Relaxed structures from a DFT study of the gas-phase reaction Hf(CH3O)(MeCp)2(CH3) + cyclo[NHSiH2NHSiH2] → Hf(NHSiH2NHSiH2(cyclo[C(CH3)CHCHCHCH]))(CH3O)(MeCp)(CH3); second reactant: a molecular model of a silazane ring of two Si, surface modeled: silicon nitride

They can include metastable forms and fragments. Learned potentials proposed many of the starting structures.

A free molecule (14 C, 26 H, 1 Hf, 2 N, 1 O and 2 Si atoms, singlet), relaxed in ωB97X-D3(BJ):
46
pbc="F F F"
Hf -1.843 -0.548 0.525
C -3.815 -1.442 -0.1
H -4.316 -2.029 0.692
H -4.544 -0.688 -0.449
H -3.626 -2.128 -0.946
C 3.419 0.533 -2.739
H 2.967 1.514 -2.959
H 3.087 -0.172 -3.517
H 4.513 0.638 -2.819
C 3.019 0.042 -1.345
Si 1.092 -0.026 -1.302
H 0.709 1.374 -1.58
H 0.671 -0.969 -2.36
N 0.613 -0.618 0.274
H 1.139 -0.122 0.987
Si 0.569 -2.355 0.631
H 1.101 -3.126 -0.526
H 1.463 -2.602 1.797
N -1.088 -2.479 0.903
H -1.588 -3.337 1.067
C 3.345 0.906 -0.175
H 3.182 1.987 -0.154
C 3.815 0.13 0.84
H 4.09 0.475 1.84
C 3.902 -1.251 0.377
H 4.243 -2.094 0.981
C 3.48 -1.306 -0.915
H 3.432 -2.195 -1.549
C -0.364 2.604 1.162
H -0.528 2.821 0.097
H 0.65 2.189 1.27
H -0.388 3.559 1.711
C -1.407 1.661 1.694
C -2.782 1.651 1.346
H -3.254 2.305 0.612
C -3.428 0.627 2.088
H -4.484 0.365 2.032
C -2.456 -0.001 2.903
H -2.624 -0.843 3.575
C -1.211 0.631 2.655
H -0.259 0.37 3.121
C -2.12 0.808 -2.381
H -2.294 1.882 -2.176
H -3.089 0.345 -2.637
H -1.461 0.737 -3.267
O -1.532 0.174 -1.286
